DFT results

* Zr8AgAuIn2 (C2/m, #12), +2% biaxial strain parallel to (001): HSE06 DOS within ~0.4 eV of E_F 0.781 states/eV per atom, average in-plane normal stress (+ tensile, − compressive) 0.871 GPa
* Tl4O4ClFI2 (Fmm2, #42): r²SCAN+D3(BJ) DOS within ~0.4 eV of E_F 0.111 states/eV per atom, highest Γ-point phonon frequency of the simulation cell 555.3 cm⁻¹, mixing enthalpy with respect to Pmm2 Tl2O2ClI and Pmm2 Tl2O2FI 7.471 meV/atom